{"formula": "MgZn2As2", "sg": "P-3m1", "xc": "AFQMC", "cohesion energy [eV per atom]": 2.381}
{"formula": "Mg2Sc2Si2O", "sg": "I4/mmm", "xc": "LAK", "N(E) within ~0.2 eV of EF [states/eV per atom]": 0.086}
{"formula": "orthorhombic La4Pt2Cu5Ag", "sg": "No. 42", "xc": "DFT-PBEsol", "S-wave velocity of the polycrystalline material [km/s]": 1.345, "θD^el [K]": 164.6}
{"formula": "orthorhombic PtSiGe", "sg": "No. 31", "xc": "WC", "N(E) within ~0.4 eV of EF [states/eV per atom]": 0.368}
{"formula": "monoclinic SnZrSi2O7", "sg": "No. 5", "xc": "SevenNet-0 (machine-learned potential)", "E_form [eV per atom]": -2.66}
{"formula": "MgCd2SeSTe", "sg": "Cm", "case": "+3% biaxial strain in the (001) plane, other dimensions held", "xc": "DFT (r2SCAN)", "remark": "without LO-TO splitting", "top zone-centre optical mode [cm^-1]": 296}
{"formula": "monoclinic TaTi2CN2", "sg": "No. 8", "xc": "PET-OMat-S (machine-learned potential)", "shear modulus (VRH average) [GPa]": 152.3, "Hill Young's modulus EH [GPa]": 380.9, "ν_VRH": 0.250, "longitudinal sound velocity vl (polycrystalline) [km/s]": 7.390, "S-wave velocity of the polycrystalline material [km/s]": 4.265, "θD^el [K]": 644.5}
{"formula": "Al4NPAs2", "sg": "Pm", "xc": "DFT (r2SCAN)", "remark": "doubtful", "min. optical phonon freq. at Γ (imag. as negative) [cm^-1]": 91.32}